Simulation summary

1. diamond cubic silicon [Fd-3m], C on a lattice site neighboring the O interstitial, q = 0: DFT-r2SCAN (remark: such values missed their lab check; one k-point can split like atoms by about 0.3 eV; the frozen core may make Si's shifts 10 to 20% too large) initial-state EB(defective) − EB(pristine) for Si 2p, averaged over 2 atoms 3.8 Å from the defect center -0.22 eV, ΔEB(Si 2p) w.r.t. perfect bulk (initial-state approx., 1 atom, 4.4 Å from defect center) 0.02 eV, ΔEB(Si 2p) w.r.t. perfect bulk (initial-state approx., 1 atom, 4.7 Å from defect center) -0.13 eV, ΔEB(Si 2p) w.r.t. perfect bulk (initial-state approx., 1 atom, 5.0 Å from defect center) -0.03 eV
2. 4H-silicon carbide, W interstitial, 4H phase, in the +2 charge state: DFT-r2SCAN (remark: such values missed their lab check; the frozen core may make Si's shifts 10 to 20% too large) ΔEB(Si 2p) w.r.t. perfect bulk (initial-state approx., 1 atom, 2.2 Å from defect center) 1.33 eV, initial-state EB(defective) − EB(pristine) for Si 2p, averaged over 2 atoms 2.3 Å from the defect center 1.45 eV, initial-state Si 2p ΔBE referenced to the defect-free host (1 atom, distance to defect center 2.5 Å, algebraic minimum over 2 nonequivalent sites at that distance) 0.96 eV, initial-state Si 2p core-level binding energy shift relative to the pristine crystal for an atom 2.5 Å from the defect center (higher value of 2 inequivalent site types at that distance) 1.05 eV, ΔEB(Si 2p) w.r.t. perfect bulk (initial-state approx., 1 atom, 2.7 Å from defect center) 0.91 eV, initial-state EB(defective) − EB(pristine) for Si 2p, averaged over 2 atoms 3.6 Å from the defect center 0.75 eV
3. α-quartz silica [P3221], Si vacancy neighboring the H interstitial, q = -3: DFT-r2SCAN (remark: such values missed their lab check; an unsure alignment; the frozen core may make Si's shifts 10 to 20% too large) ΔEB(Si 2p) w.r.t. perfect bulk (initial-state approx., 1 atom, 1.7 Å from defect center) -2.09 eV, ΔEB(Si 2p) w.r.t. perfect bulk (initial-state approx., 1 atom, 1.8 Å from defect center) -2.65 eV, ΔEB(Si 2p) w.r.t. perfect bulk (initial-state approx., 1 atom, 3.5 Å from defect center) -3.20 eV, ΔEB(Si 2p) w.r.t. perfect bulk (initial-state approx., 1 atom, 4.3 Å from defect center) -1.91 eV, ΔEB(Si 2p) w.r.t. perfect bulk (initial-state approx., 1 atom, 4.6 Å from defect center) -2.52 eV, ΔEB(Si 2p) w.r.t. perfect bulk (initial-state approx., 1 atom, 5.5 Å from defect center) -3.44 eV
4. β-silicon nitride [P63/m], P incorporated on the Si sublattice neighboring P incorporated on the Si sublattice, q = -2: DFT-r2SCAN (remark: such values missed their lab check) ΔEB(Si 2p) w.r.t. perfect bulk (initial-state approx., 1 atom, 3.0 Å from defect center) -1.01 eV, initial-state EB(defective) − EB(pristine) for Si 2p, averaged over 2 atoms 3.1 Å from the defect center -1.85 eV, ΔEB(Si 2p) w.r.t. perfect bulk (initial-state approx., 1 atom, 3.3 Å from defect center) -1.55 eV, ΔEB(Si 2p) w.r.t. perfect bulk (initial-state approx., 1 atom, 3.5 Å from defect center) -1.30 eV, initial-state N 1s ΔBE referenced to the defect-free host (1 atom, distance to defect center 3.5 Å, algebraic minimum over 2 nonequivalent sites at that distance) -1.24 eV, initial-state N 1s core-level binding energy shift relative to the pristine crystal for an atom 3.5 Å from the defect center (higher value of 2 inequivalent site types at that distance) -1.11 eV